| Crystal | Case | Method | Remark | ΔRA relative to the clean boundary [fΩ m²] | Area-specific resistance [fΩ m²] | R̄ [%] | Ballistic Landauer conductance per unit area [×10¹⁵ S/m²] |
|---|---|---|---|---|---|---|---|
| Mg at the Σ3 (112) coherent twin (symmetric tilt about [1-10]) in bcc Mo | substituting for Mo, 2.74 solute atoms per nm² | r2SCAN + Landauer transport | this method missed its lab check on pure metals' clean boundaries; the solute hardly binds there; the solute's site lies off the boundary plane; may not be converged | 0.172 | 0.832 | 50.0 | 0.6001 |
| zinc at a Σ5 coincidence-site-lattice symmetric tilt boundary in fcc Cu, (210) plane and [001] tilt axis | substituting for Cu, 3.5 solute atoms per nm² | PBEsol + Landauer transport | the same calculation in r2SCAN missed its lab check on pure metals' clean boundaries; may not be converged | -0.015 | 0.124 | 12.6 | 1.014 |